First-principles data

Within vdW-DF3-opt1, PdWS$_{2}$Se$_{2}$ [P-3m1] is found to have a V/N of 19.2 Å3/atom.

C$_{2}$H$_{6}$Cl$_{5}$SeTa [Cmc2$_{1}$] (ε$_{biax}$ = -2% in the (001) plane) was studied in HSE06+D3, where its calculated smallest valence-to-conduction band gap at the same k-point equals 3.277 eV and its harmonic average of the effective mass of holes over crystal directions equals 4.498 m_0.

Within r2SCAN+D3(BJ)-ATM, Au$_{2}$AlGaO$_{4}$ [R-3m] is found to have a V/N of 11.5 Å3/atom.

Within HSE, CaNiSi$_{2}$ [R-3m] is found to have a D(E) averaged from about 0.2 eV below to about 0.2 eV above E$_{F}$ of 0.231 states/eV per atom, a mean carrier speed at the Fermi energy of 8.462 10⁵ m/s, a relative energy E$_{rel}$ (reference: Cmcm structure) of -8.84 meV atom⁻¹, a ν$_{H}$ of 0.257, an aggregate compressional wave velocity V$_{P}$ of 6.561 km s⁻¹ and a transverse acoustic velocity v$_{T}$ in polycrystalline form of 3.752 km s⁻¹.

Within optPBE-vdW, Nb$_{3}$Co$_{3}$Cu$_{4}$ [P3m1] (remark: doubtful: it includes the strain energy of another functional's geometry) is found to have a formation energy of 0.26 eV/atom.

Within PBE0, ZrRuFeGe [F-43m] is found to have a calculated E$_{gap}$ of 2.03 eV.

NiPtSi$_{4}$ [P2$_{1}$2$_{1}$2] (in the NiPtGe$_{4}$ lattice) was studied in GGA-PBEsol, where its θ$_{D}$ from the mean sound velocity equals 383.1 K.

GeTiO$_{3}$ [P4mm] (at 12 GPa) was studied in OFR2 (remark: doubtful), where its conduction-band effective mass equals 0.96 m_0.

Within HSE, PbHgSSe [P3m1] is found to have a calculated smallest valence-to-conduction band gap at the same k-point of 1.352 eV.

Within MACE-MPA-0 (machine-learned potential), Mg$_{4}$Ta$_{2}$O$_{9}$ [P3c1] is found to have a Hill shear modulus of 81.05 GPa, a Young's modulus (Voigt–Reuss–Hill average) of 206.7 GPa, an energy relative to the P-3c1 ordering with 50% unlike pairs of 24.25 meV atom⁻¹, a ν$_{H}$ of 0.275, an aggregate compressional wave velocity V$_{P}$ of 6.620 km s⁻¹ and a transverse acoustic velocity v$_{T}$ in polycrystalline form of 3.687 km s⁻¹.

HfZrTi$_{2}$S$_{4}$Se$_{4}$ [C2/m] (at 2 GPa) was studied in SCAN+rVV10, where its calculated E$_{gap}$ equals 0.00 eV.

MgCd$_{2}$Hg$_{2}$Te$_{5}$ [Imm2] was studied in HSE, where its calculated E$_{gap}$ equals 1.06 eV.

USb [P63/mmc] (started as wurtzite) was studied in HSE, where its magnetization M equals 1.50 μ_B/atom.

Within LDA+U, CsPuCO$_{5}$ [P6$_{3}$/mmc] is found to have a magnetization M of 0.38 μ_B/atom.

Li$_{3}$NbS$_{2}$Se$_{2}$ [Cmm2] (ε$_{biax}$ = -1.6% in the (100) plane) was studied in HSE, where its calculated smallest valence-to-conduction band gap at the same k-point equals 3.756 eV.

Rb2MnCl6 [Fm-3m] (spins parallel) was studied in HSE, where its largest on-site spin moment equals 3.234 Bohr magnetons.